First-principles data

* Nb12Mo3W (I4/mmm): SOGGA density of states N(E) averaged over approximately E_F ± 0.4 eV 1.082 states/eV per atom, energy of mixing ΔE_mix (reference states: Nb3Mo and Nb3W, both in space group P4/mmm) -0.339 meV atom⁻¹
* Ba2ThCu2Se5 (C2/m), (010) face, 6.3 Å thick film: HSEsol calculated smallest valence-to-conduction band gap at the same k-point 1.030 eV